h-BN [P6<sub>3</sub>/mmc], carbon at the boron position adjacent to hydrogen in an interstitial position, at the measured lattice, charge +1, spin 1/2, about C3v symmetry, nucleus: N with 3 B at 1.43 to 1.46 Å, 3.23 Å from the atom with the most spin, mean of 3 alike by r2SCAN on HSE06 geometries (remark: this charge is never the stable one; in a test radical the isotropic part was over 25% off the all-electron value) → isotropic ¹⁴N hyperfine coupling a 2.02 MHz, axial ¹⁴N hyperfine coupling b (A∥ = a + 2b) 1.72 MHz
wurtzite AlN [P63mc], Hf on Al's site next to Hf on Al's site, charge 0, spin 1, about Cs symmetry, nucleus: N with 3 Al at 1.84 to 1.88 Å and 1 Hf at 2.05 Å, 2.05 Å from the atom with the most spin, mean of 2 alike by HSE06 (remark: the ground state is unsure) → isotropic ¹⁴N hyperfine coupling a 4.52 MHz, axial ¹⁴N hyperfine coupling b (A∥ = a + 2b) 0.98 MHz, quadrupole coupling eQVzz/h of ¹⁴N -1.08 MHz, field-gradient asymmetry η 0.59, net spin on the atom (in its Voronoi cell) 0.065 electrons, net s spin on the atom (in its PAW sphere) 0.003 electrons
wurtzite GaN [P63mc], Fe on Ga's site next to O on N's site, charge 0, spin 2, about Cs symmetry, nucleus: N with 3 Ga at 1.90 to 1.92 Å and 1 Fe at 2.07 Å, 2.07 Å from the atom with the most spin by HSE06 → isotropic ¹⁴N hyperfine coupling a 3.11 MHz, axial ¹⁴N hyperfine coupling b (A∥ = a + 2b) 0.59 MHz, quadrupole coupling eQVzz/h of ¹⁴N -1.10 MHz, field-gradient asymmetry η 0.23, net spin on the atom (in its Voronoi cell) 0.048 electrons, net s spin on the atom (in its PAW sphere) 0.004 electrons